Computed values

crystal & space group & case & functional & remark & result \\
\hline
single interstitial Ru atom in a-WO3 & - & mean over cells' lowest sites & PBEsol on r²SCAN geometries & not checked against measurements; a learned potential made the glass; charge or spin leaves the guest in some cells; inside a band & trap level Et − Ev (+1/0) 2.44 eV \\
ordered Ga0.25Al0.75P & P-43m & Cl substitutional on P, an ordered alloy & r²SCAN with HSE06 band edges & a charge may not be stable & trap level Et − Ev (+2/+1) 1.80 eV; trap depth Ec − Et (+2/+1) 0.51 eV; trap level Et − Ev (+1/0) 1.90 eV; trap depth Ec − Et (+1/0) 0.41 eV \\
Ni_W–V_S complex in free-standing monolayer 2H-WS2 & - & - & HSE06 & such values missed their lab check & trap level Et − Ev (-1/-2) 2.49 eV; trap depth Ec − Et (-1/-2) -0.13 eV; (-1/-2) charge transition level relative to the vacuum level -3.62 eV \\
m-HfO2 & - & Ca substitutional on Hf paired with a vacancy on the O sublattice, on the O site with 3 Hf neighbours at a mean 2.08 Å, net spin 0 μB at charge +2 and 1 μB at charge +1, in a metastable form at charge +1 & r2SCAN & one charge is never the lowest (negative U); this method missed its lab check & trap level Et − Ev (+2/+1) 0.30 eV; trap depth Ec − Et (+2/+1) 4.28 eV \\
zinc-blende GaP & F-43m & Ir on Ga's site, net spin 0 μB at charge 0 and 1 μB at charge -1, in a metastable form at charge -1 & HSE06 & the spin is unsure & trap level Et − Ev (0/-1) 1.25 eV; trap depth Ec − Et (0/-1) 1.01 eV \\
B1 MgO & - & Na substitutional on Mg paired with a Ti substitutional on Mg, in its lowest form at each charge & r2SCAN & not checked against measurements & trap level Et − Ev (0/-1) 4.66 eV; pressure derivative of the (0/-1) level position above the valence-band maximum 18 meV/GPa; pressure dependence of the (0/-1) level depth below EC, d(EC − ET)/dP 43 meV/GPa \\
Ga_Mo in free-standing monolayer 2H-MoSe2 & - & - & r²SCAN+rVV10 with spin–orbit coupling & such values missed their lab check & trap level Et − Ev (+1/0) -0.19 eV; trap depth Ec − Et (+1/0) 1.65 eV; (+1/0) charge transition level relative to the vacuum level -5.67 eV; trap level Et − Ev (0/-1) 0.88 eV; trap depth Ec − Et (0/-1) 0.59 eV; (0/-1) charge transition level relative to the vacuum level -4.60 eV \\
free-standing WSi2N4 monolayer with an N adatom & - & - & dielectric-dependent range-separated hybrid r²SCAN & an unsure charge correction; a charge is only barely stable; such values missed their lab check & trap level Et − Ev (-1/-2) 3.15 eV; trap depth Ec − Et (-1/-2) 0.11 eV; (-1/-2) charge transition level relative to the vacuum level -2.65 eV \\
zinc blende BAs & - & Ca substitutional on B & HSE06 & not converged with the cell's size; not checked against measurements & trap level Et − Ev (+1/0) 0.32 eV; trap depth Ec − Et (+1/0) 1.51 eV \\
diamond cubic Si & - & Bi at a substitutional site paired with Te at a substitutional site, net spin 1 μB at charge +2 and 0 μB at charge +1 & DD-r²SCAN & one charge is never the lowest (negative U); it has rearranged away from the named sites; the pair isn't bound at some charges & trap level Et − Ev (+2/+1) 0.09 eV; trap depth Ec − Et (+2/+1) 1.06 eV \\
ordered inverse spinel Zn2SnO4 & P4122 & Sc substitutional on Sn & HSE06 & less sure for a partly filled d or f shell; the host's gap may be too narrow; not checked against measurements & trap level Et − Ev (+1/-1) 0.91 eV; trap depth Ec − Et (+1/-1) 2.41 eV \\
InGaZnO4 & P2/m & Al substitutional on Ga paired with a vacancy on the Zn sublattice, with its cations ordered, net spin 1 μB at charge +1 and 0 μB at charge 0 & HSE06 & one charge is never the lowest (negative U) & trap level Et − Ev (+1/0) 1.30 eV; trap depth Ec − Et (+1/0) 1.72 eV \\
alpha-Al2O3 & R-3c & Ca substitutional on Al paired with an Y substitutional on Al, in its lowest form at each charge & DD-r²SCAN & not checked against measurements & trap level Et − Ev (0/-1) 2.19 eV; pressure derivative of the (0/-1) level position above the valence-band maximum 2 meV/GPa; pressure dependence of the (0/-1) level depth below EC, d(EC − ET)/dP 48 meV/GPa \\
O_i in a-In-Ga-Zn-O (In:Ga:Zn = 3:2:1) & - & at a site where it rests at charge 0 as a peroxide ion, with O bonded to In at 2.13 Å, In at 2.27 Å, and O bonded to In at 2.23 Å, In at 2.25 Å, In at 2.34 Å & r2SCAN & a learned potential made the glass; not checked against measurements, and a related check on crystals missed; one site in one model & trap level Et − Ev (0/-2) 0.47 eV \\
an extra Rh atom in amorphous Ta2O5 & - & mean over cells' lowest sites & PBEsol on r²SCAN geometries & not checked against measurements; a learned potential made the glass & trap level Et − Ev (+3/+1) 1.65 eV; trap level Et − Ev (+1/-1) 2.34 eV \\
cubic BN & - & vanadium substitutional on B, net spin 0 μB at charge +2 and 1 μB at charge +1 & r2SCAN & this method missed its lab check & trap level Et − Ev (+2/+1) 0.09 eV; trap depth Ec − Et (+2/+1) 4.91 eV \\
cubic Y2O3 & Ia-3 & Al substitutional on Y paired with a Zr substitutional on Y, in its lowest form at each charge & HSE06 & its two charges lie on unlike sites or axes; not checked against measurements & trap level Et − Ev (+2/+1) 0.69 eV; pressure derivative of the (+2/+1) level position above the valence-band maximum 15 meV/GPa; pressure dependence of the (+2/+1) level depth below EC, d(EC − ET)/dP 14 meV/GPa \\
ordered AlSb0.5As0.5 & P-4m2 & Cu interstitial, an ordered alloy & r²SCAN+rVV10 with HSE06 band edges + a hydrogenic model with r²SCAN's band mass & a lower state may be missing; spin-orbit coupling matters here, and is left out; less sure for a partly filled d or f shell & trap level Et − Ev (+1/0) 1.31 eV; trap depth Ec − Et (+1/0) 0.02 eV \\
wurtzite ZnO & P63mc & Se on O's site, net spin 0 μB at charge +2 and 1 μB at charge +1 & HSE06 & - & trap level Et − Ev (+2/+1) 0.29 eV; trap depth Ec − Et (+2/+1) 2.26 eV \\
HfZrO4 & Pc & vacancy of O next to a vacancy of Zr, on the O site with 2 Hf + 2 Zr neighbours at a mean 2.19 Å, net spin 0 μB at charge +2 and 1 μB at charge +1, in a metastable form at charge +1 & r2SCAN & this method missed its lab check & trap level Et − Ev (+2/+1) 0.54 eV; trap depth Ec − Et (+2/+1) 3.93 eV \\
ordered Ga0.75Al0.25P & P-43m & Sr substitutional on Ga, an ordered alloy & r²SCAN with HSE06 band edges & this method missed its lab check & trap level Et − Ev (0/-1) 0.68 eV; trap depth Ec − Et (0/-1) 1.61 eV \\
wurtzite GaN & P63mc & Li substitutional on Ga paired with a H interstitial, in its lowest form at each charge & HSEsol & not checked against measurements & trap level Et − Ev (0/-1) 0.53 eV; pressure derivative of the (0/-1) level position above the valence-band maximum -6 meV/GPa; pressure dependence of the (0/-1) level depth below EC, d(EC − ET)/dP 43 meV/GPa \\
4H-SiC & - & Ru interstitial, net spin 0 μB at charge +2 and 1 μB at charge +1 & HSE06 & - & trap level Et − Ev (+2/+1) 2.10 eV; trap depth Ec − Et (+2/+1) 1.04 eV \\
cubic ZnTe & - & vacancy on the Te sublattice, in its lowest form at each charge & r2SCAN & not checked against measurements & trap level Et − Ev (+2/0) 0.77 eV; pressure derivative of the (+2/0) level position above the valence-band maximum -140 meV/GPa; pressure dependence of the (+2/0) level depth below EC, d(EC − ET)/dP 241 meV/GPa \\
B-Nb2O5 & - & W interstitial & HSE06 & a lower state may be missing; spin-orbit coupling matters here, and is left out; less sure for a partly filled d or f shell; a charge may not be stable; the host's gap is unsure; the guest may have taken a host atom's site; this method missed its lab check & trap level Et − Ev (+5/+4) 2.83 eV; trap depth Ec − Et (+5/+4) 1.25 eV \\
B atom at an interstitial site inside a suspended 1T-HfS2 monolayer & - & - & HSE06 & the same atoms are lower as another defect; such values missed their lab check & trap level Et − Ev (+2/+1) 0.79 eV; trap depth Ec − Et (+2/+1) 1.39 eV; (+2/+1) charge transition level relative to the vacuum level -6.26 eV \\
ordered Mg0.5Zn0.5Se & P-4m2 & Na substitutional on Zn, an ordered alloy & DD-RSH-CAM & a charge may not be stable; a lower state may be missing; this method missed its lab check & trap level Et − Ev (+2/+1) 0.10 eV; trap depth Ec − Et (+2/+1) 3.65 eV \\
single interstitial Rh atom in a-Si4O5N2 & - & mean over cells' lowest sites & DD-PBE0 on r²SCAN geometries & not checked against measurements; a learned potential made the glass; an electronic state is unsure; this method may prefer other sites & trap level Et − Ev (+3/+2) 0.51 eV; trap level Et − Ev (+2/+1) 1.45 eV \\
bixbyite Sc2O3 & - & Nb substitutional on Sc, on the 8a site with 6 O neighbours at a mean 2.12 Å & r²SCAN with HSE06 band edges & less sure for a partly filled d or f shell; the host's gap may be too narrow & trap level Et − Ev (-1/-2) 5.39 eV; trap depth Ec − Et (-1/-2) 0.30 eV \\
ordered In0.75Al0.25As & P-43m & Re substitutional on Al, an ordered alloy & r²SCAN+rVV10 with HSE06 band edges & spin-orbit coupling matters here, and is left out; less sure for a partly filled d or f shell; a charge may not be stable & trap level Et − Ev (+2/+1) 0.29 eV; trap depth Ec − Et (+2/+1) 0.75 eV \\
CuAu-ordered Ga0.5Al0.5As & P-4m2 & Pd substitutional on Al, an ordered alloy & r²SCAN with HSE06 band edges & less sure for a partly filled d or f shell & trap level Et − Ev (+1/0) 0.25 eV; trap depth Ec − Et (+1/0) 1.60 eV; trap level Et − Ev (0/-1) 0.89 eV; trap depth Ec − Et (0/-1) 0.96 eV; trap level Et − Ev (-1/-2) 1.45 eV; trap depth Ec − Et (-1/-2) 0.40 eV \\
bromellite (BeO) & - & B substitutional on Be paired with a B substitutional on Be, in its lowest form at each charge & r2SCAN & the pair may not be bound; its two charges lie on unlike sites or axes; not checked against measurements & trap level Et − Ev (+2/0) 5.21 eV; pressure derivative of the (+2/0) level position above the valence-band maximum 18 meV/GPa; pressure dependence of the (+2/0) level depth below EC, d(EC − ET)/dP 31 meV/GPa \\